crystal & symmetry & system & functional & calculated energy band gap [eV] \\
\hline
tetragonal CaCu$_4$Zn$_4$ & I4/m & (101) surface, 15.1 Å thick film & HSE06 & 0.00 \\